Simulation summary

| formula | space group | functional | result |
|---|---|---|---|
| SrReF6 | R-3 | DFT-LDA | largest single-site spin moment (m_max) 2.439 μB |
| InSnP | I4mm | PET-OMat-S (machine-learned potential) | atomic volume 24 Å³ per atom |